Within PBEsol, double perovskite Ca2CrSbO6 is found to have a bulk modulus of 171 GPa.